Calculated properties

rock-salt strontia (Fm-3m, No. 225) | GGA-PBEsol | electron effective mass 0.50 m0; vs experimental value: electron mass = 0.77 m_e (polaron, Hall mobility)
orthorhombic BeMgCdSSe2 (Pmm2, No. 25), 1 + 1 superlattice | GGA-PBEsol | electron effective mass 0.18 m0
Cs2BaSrSb2 (Pccm), 1 + 1 superlattice | mBEEF | electron effective mass 0.31 m0
tetragonal RbKBa2P2 (P-4m2, No. 115), 1 + 1 superlattice | r²SCAN | electron effective mass 0.28 m0
tetragonal CeSnO4 (P4/mmm, No. 123), 1 + 1 superlattice | GGA-PBEsol | electron effective mass 0.27 m0
monoclinic SrY2Se2S2 (P2, No. 3), 2 + 2 superlattice | r²SCAN | electron effective mass 0.46 m0
1T-hafnium disulphide (P-3m1, No. 164) | HSE06+D3 | electron effective mass 0.59 m0
rhombohedral ZrSeS (R-3m, No. 166), 2 + 2 superlattice | rev-vdW-DF2 | electron effective mass 0.46 m0